Calculated properties

the gas-phase protolysis Co(CH2CHCH2)(CO)3 + CH3CH(CH3)OH → Co(CH3CH(CH3)O)(CO)3 + CH3CHCH2 by ωB97X-D3(BJ) => Co-O distance (new bond in the first product) 1.79 Å, Co-O Mayer bond order (new bond in the first product) 0.86, Hirshfeld charge on the Co in the first product 0.11 e, H-C distance (new bond in the second product) 1.10 Å, H-C Mayer bond order (new bond in the second product) 0.96
gas-phase proton-transfer ligand exchange between Co(acac)2 and CH₃OH forming Co(CH₃O)(acac) + Hacac, Hacac: acetylacetone (enol), acac: acetylacetonate by ωB97X-D3(BJ) => Co-O distance (reacting bond in the first reactant) 1.95 Å, Co-O Mayer bond order (reacting bond in the first reactant) 0.97, Hirshfeld charge on the Co in the first reactant 0.43 e, H-O distance (reacting bond in the second reactant) 0.96 Å, H-O Mayer bond order (reacting bond in the second reactant) 0.98